cubic NaF(100) deposited on orthorhombic P(010) was studied in r2SCAN+rVV10 with HSE06 band edges, where its valence band offset ΔE_v (positive if lower in the substrate) equals -3.91 eV and its conduction band offset ΔE_c (positive if lower in the substrate) equals 4.53 eV.
the 2D heterostructure Cu2WS4/MoS2 was studied in r2SCAN+rVV10, where its interlayer binding energy equals 14.6 meV Å⁻², its d_int equals 3.28 Å and its interfacial dipole step ΔV equals -0.0274 eV.
P213 FeSi(110) on F-43m ZnSe(110) was studied in r2SCAN+rVV10 with HSE06 band edges, where its valence band offset ΔE_v (positive if lower in the substrate) equals 0.455 eV and its conduction band offset ΔE_c (positive if lower in the substrate) equals -0.431 eV.
cubic Cs2TeBr6(111) with a Heusler Co2MnGe(111) overlayer was studied in r2SCAN+rVV10, where its smallest cross-interface atomic separation equals 2.47 Å and its interface dipole barrier equals -0.587 eV.
tetragonal ZrO2(100) with a fcc Cu(110) overlayer, coincidence cell 3 was studied in r2SCAN+rVV10, where its smallest cross-interface atomic separation equals 1.97 Å and its interface dipole barrier equals 1.56 eV.
Within r2SCAN+rVV10, half-Heusler HoAuSn(110) with an orthorhombic Sb2Se3(100) overlayer is found to have a W_sep of 1.42 J m-2, a smallest cross-interface atomic separation of 2.66 Å and an interface dipole barrier of 0.494 eV.
R-3m PtCoO2(01-12) on F-43m SiGe(110) was studied in r2SCAN+rVV10 with HSE06 band edges (remark: this method failed a lab check: a barrier's change between two metals on one substrate), where its electron barrier height equals 0.744 eV and its hole barrier height equals 0.264 eV.
Within r2SCAN+rVV10, tetragonal Cu2CdGeSe4(001) with a tetragonal Ba2ZnN2(001) overlayer is found to have a W_sep of 1.11 J m-2, a smallest cross-interface atomic separation of 1.89 Å and an interface dipole barrier of -2.51 eV.
Within r2SCAN+rVV10, the 2D heterostructure ZrS2/SnSe2 is found to have an interlayer binding energy of 13.2 meV Å⁻², a d_int of 3.40 Å and an interfacial dipole step ΔV of 0.0807 eV.
P42/mnm RuO2(100) on Fd-3m HfW2(110) was studied in r2SCAN+rVV10, where its W_sep equals 5.84 J m-2, its smallest cross-interface atomic separation equals 1.93 Å and its interfacial contact potential equals 2.09 eV.
Within r2SCAN+rVV10, 1L-Bi2Te3 contacted by Y(0001) (remark: the sheet didn't stay whole) is found to have an unrelaxed work of separation W_sep of 3.78 J m-2, an interlayer spacing at the contact of 2.17 Å, a contact work function of 3.37 eV and a shift of the vacuum level caused by the 2D overlayer of 1.14 eV.
Sr0.5Ca0.5TiO3/AgNbO3 on AgNbO3(001) was studied in a dielectric-dependent hybrid + SOC, where its valence band offset ΔE_v (positive if lower in the second layer) equals -0.661 eV, its theoretical energy gap of the first layer equals 3.63 eV and its theoretical energy gap of the second layer equals 2.26 eV.
α-Al2O3 [R-3c] was studied in an optimally tuned hybrid (PBE-based), where its offset of the lowest direct gap above the band gap, calculated with the optimally tuned hybrid equals 0.00 eV, its tuned amount of Fock exchange in the short range equals 35.5 % and its spread Ω of the Wannier function used in the optimal tuning equals 0.83 Å².
Within r2SCAN+rVV10, xenotime TbPO4(110) with a fcc Au(111) overlayer (remark: this method failed a lab check: work of separation) is found to have a W_sep of 0.613 J m-2.
the 2D heterostructure PdSe2/WSe2 was studied in r2SCAN+rVV10, where its interlayer binding energy equals 16.0 meV Å⁻², its d_int equals 3.37 Å and its interfacial dipole step ΔV equals 0.0670 eV.
GaSb/GaAsSb (43.75% Sb), (001) orientation, at the in-plane lattice constant of GaAs0.357Sb0.643 was studied in HSE06 + SOC, where its conduction band offset ΔE_c (positive if lower in the first layer) equals -0.514 eV, its valence band offset ΔE_v (positive if lower in the second layer) equals 0.374 eV, its theoretical energy gap of the first layer equals 0.703 eV and its theoretical energy gap of the second layer equals 0.563 eV.